Within RPBE, N-doped Σ5 (001) twist grain boundary in fcc Rh (1 solute atom per 0.72 nm²) (remark: the same calculation in r2SCAN missed its lab check) is found to have a segregation energy from an interstitial site in bulk Rh (negative if bound) (most stable site) of -0.93 eV.